crystal  case  functional  remark  result
HfO₂(-111) (monoclinic, clean surface)  C atom (in C4H10Ga; bonded to 2 H, C and Ga; one of 2 alike) of the adsorbed product of the step GaEt3 → GaEt2* + Et*, coverage = 0.76/nm2  HSE06 ΔSCF on r²SCAN+rVV10 geometries  its lab check passed, but had no case like this; the product may have lower forms  core-level C 1s binding energy (from the vacuum level of the adsorbate-free surface, calibrated to one measured line) 289.05 eV
clean GaAs(110) surface  C atom (bonded to 3 H and Si; one of 6 alike) of intact adsorbed SiMe3(NHSiMe3), coverage = 0.74/nm2  PBEsol ΔSCF on r²SCAN+rVV10 geometries  its lab check passed, but had no case like this  core-level C 1s binding energy (from the vacuum level of the adsorbate-free surface, calibrated to one measured line) 289.64 eV
pristine hexagonal La₂O₃(0001)  C atom (in C4F3; bonded to F and C, and to O of the surface; C-F 1.33 Å, C-C 1.46 Å, C-surface O 1.21 Å) of reacted hexafluorobutadiene (split into 3 × F (on La) and C4F3 (on La and O)), coverage = 0.83/nm2  HSE06 ΔSCF on r²SCAN+rVV10 geometries  its lab check passed, but had no case like this; other products may be lower; a little less sure, as it converged slowly  core-level C 1s binding energy (from the vacuum level of the adsorbate-free surface, calibrated to one measured line) 294.83 eV
bare cubic TaN(100), distorted  C atom (bonded to 3 H and C; one of 3 alike) of intact adsorbed AlEt3, coverage 0.65 per nm²  PBEsol ΔSCF on r²SCAN+rVV10 geometries  its lab check passed, but had no case like this; the thin slab distorts; the surface is metastable, as it has a lower form; the slab is probably too thin, so it may be 0.4 eV off  core-level C 1s binding energy (from the Fermi level, calibrated to one measured line) 285.43 eV
p(2×2) asymmetric-dimer reconstruction of clean Si(100)  C atom (bonded to 3 H and N; one of 4 alike) of intact adsorbed Hf(NEtMe)4, coverage = 0.42/nm2  r²SCAN ΔSCF on r²SCAN+rVV10 geometries  its lab check passed, but had no case like this  core-level C 1s binding energy (from the vacuum level of the adsorbate-free surface, calibrated to one measured line) 290.89 eV
bare 4H-SiC(11-20)  C atom (in CH3In; bonded to 3 H and In) of reacted InMe3 (split into CH3In (on C and Si), CH3 (on Si) and CH3 (on C)), coverage 0.93 per nm²  r²SCAN ΔSCF on r²SCAN+rVV10 geometries  its lab check passed, but had no case like this; other products may be lower  core-level C 1s binding energy (from the vacuum level of the adsorbate-free surface, calibrated to one measured line) 288.83 eV; core-level C 1s binding-energy shift (relative to the substrate's own line) 1.02 eV; initial-state part of the C 1s shift (relative to the substrate's own line) 0.08 eV; final-state (screening) part of the C 1s shift (relative to the substrate's own line) 0.94 eV
bare β-Si3N4(0001)  C atom (bonded to 2 F and 2 C; C-F 1.31 to 1.42 Å, C-C 1.57 Å) of intact adsorbed octafluorocyclobutane, coverage 0.67 per nm²  PBEsol ΔSCF on r²SCAN+rVV10 geometries  its lab check passed, but had no case like this; the surface is metastable, as it has a lower form; at best metastable, as a reacted form is lower; less sure, as electrons probably drifted into a level that the hole pulls down  core-level C 1s binding energy (from the vacuum level of the adsorbate-free surface, calibrated to one measured line) 296.30 eV
SnO₂(110) (rutile), hydroxylated, with 4.7 terminal OH/nm² and 4.7 bridging OH/nm²  C atom (in C2H6Ga; bonded to 3 H and Ga; one of 2 alike) of the adsorbed product of the step O-H* + GaMe3 → O-GaMe2* + CH4, coverage = 0.78/nm2  HSE06 ΔSCF on r²SCAN+rVV10 geometries  its lab check passed, but had no case like this; the product may have lower forms  core-level C 1s binding energy (from the vacuum level of the adsorbate-free surface, calibrated to one measured line) 288.66 eV